r2SCAN gives the Zr-Ti-Ga compound ZrTiGa2 (P4/mmm, tetragonal) a cell volume per atom of 17.2 Å^3/atom.
r2SCAN gives the La-Ir-Zn compound La2IrZn16 (R3m, rhombohedral) a cell volume per atom of 16.2 Å^3/atom.
r2SCAN predicts that sodium strontium silver arsenide (Na2SrAg2As2) (R-3m, rhombohedral) has a cell volume per atom of 23.0 Å^3/atom.
r2SCAN+rVV10 gives the Sr-Cu-Zn-Bi compound Sr3Cu2Zn2Bi4 (P-3m1, trigonal) a cell volume per atom of 27.8 Å^3/atom.